DFT results

ErFe₂Si₂ [No. 139]
functional: HSE06
DOS within ~0.4 eV of EF: 0.265 states/eV per atom
degree of spin polarisation around EF: -9.91 %
maximum spin magnetic moment on a single atom: 2.992 Bohr magnetons

Ba₃Au₈Sn₃ [No. 2], substitutional As impurity at the Sn site (AsSn) (5-fold site), 1/6 substitution
functional: r2SCAN
DOS within ~0.4 eV of EF: 0.388 states/eV per atom

Pd2BiO4 [P-1], Sn substituting for Bi, 1 in 4
functional: r2SCAN
DOS within ~0.4 eV of EF: 0.198 states/eV per atom

Mg₃Au₂Zn [No. 123], substitutional Hg impurity at the Au site (HgAu), 1/16 substitution
functional: r2SCAN+SOC
remark: doubtful: it includes the strain energy of another functional's geometry
energy of substitution: 0.76 eV

NbCoTe₂ [No. 156], neutral Te-site vacancy (VTe) (4-fold site), 36-site supercell, all Δμ = 0 relative to the elemental phases
functional: LDA
remark: doubtful: it includes the strain energy of another functional's geometry
formation energy E_f: 2.83 eV

Ag₄TeO₅ (001) surface [No. 87], t_film = 5.9 Å
functional: PBEsol
calculated band gap: 0.00 eV

CdSiP₂ chalcopyrite, substitutional Zn impurity at the Cd site (ZnCd), doped with 25% zinc
functional: HISS
calculated maximum gap around the Fermi energy: 2.292 eV
calculated ε(lowest unoccupied) − ε(highest occupied): 2.292 eV
lab value: undoped CdSiP2 (I-42d): band gap = 2.2 eV

Zr3Se4 [C2/m]
functional: PBEsol
formation energy from the elements: -1.39 eV per atom